Simulation summary

Cd2ZnSeSTe [Cm] by mBEEF (remark: doubtful: it includes the strain energy of another functional's geometry) → Cd2ZnS2Te–Cd2ZnSe2Te mixing energy (P3m1 endmembers as reference) 1.155 meV/atom